Calculated properties

* Co6Ni2SiGe3 (P3m1): DFT (PBEsol) a-axis lattice constant 3.925 Å, length of lattice vector c 9.878 Å, calculated density 9.036 g cm⁻³, mean nearest-neighbor separation 2.324 Å
* InSbSeTe2 (R3m, #160), external pressure of 2 GPa: r2SCAN+D3(BJ) a-axis lattice constant 4.141 Å, length of lattice vector c 28.80 Å, calculated density 6.649 g cm⁻³, mean nearest-neighbor separation 2.898 Å, shortest bond length from Te to its first coordination sphere 2.847 Å, largest Te–ligand distance in the first coordination shell 2.942 Å